DFT results

At the LMBJ level, Mg2Ge2PAs3 (C2) shows a hole effective mass (harmonic mean over directions) of 0.292 mₑ.

According to HLE16, Al1 H5 K2 (P4/mmm) has a hole effective mass (harmonic mean over directions) of 1.395 mₑ.

According to LDA, O8 Pb1 Si2 Sn1 (Cmm2) has a hole effective mass (harmonic mean over directions) of 1.607 mₑ.

According to r2SCAN, Be2 Hg1 S2 Se1 (R3m) has a hole effective mass (harmonic mean over directions) of 0.383 mₑ.

At the r2SCAN level, CdHg3ZnS5 (R3m) shows a hole effective mass (harmonic mean over directions) of 0.148 mₑ.

According to PBEsol, Ca5 Sr1 Te6 (C2/m) has a hole effective mass (harmonic mean over directions) of 0.307 mₑ, a G_Hill of 24.64 GPa, a polycrystalline Young's modulus (Hill) of 61.22 GPa, a polycrystalline Poisson's ratio ν (Hill average) of 0.242 and an aggregate compressional wave velocity V_P of 3.986 km/s.

According to PBEsol, Al1 As2 Ga4 N3 (P1) (remark: doubtful) has a hole effective mass (harmonic mean over directions) of 1.480 mₑ.

According to r²SCAN+rVV10, Ge2 Pt1 S6 (C2/m) (remark: doubtful) has a hole effective mass (harmonic mean over directions) of 0.635 mₑ.

At the r2SCAN level, Al1 In1 O8 V2 (C2/m) (remark: doubtful) shows a hole effective mass (harmonic mean over directions) of 2.038 mₑ.

At the mBEEF level, magnesium hexafluorostannate (MgSnF₆) (Fm3̄m) (remark: doubtful) shows a hole effective mass (harmonic mean over directions) of 2.935 mₑ.

At the r2SCAN level, IrPTe (P213) shows a hole effective mass (harmonic mean over directions) of 0.349 mₑ.

According to r2SCAN, Al1 Cu1 Ir1 Ta1 (F4̄3m) has a hole effective mass (harmonic mean over directions) of 0.787 mₑ, a G_Hill of 40.35 GPa, a polycrystalline Young's modulus (Hill) of 114.3 GPa, a second-order elastic constant C11 of 236.8 GPa and a second-order elastic constant C12 of 220.7 GPa.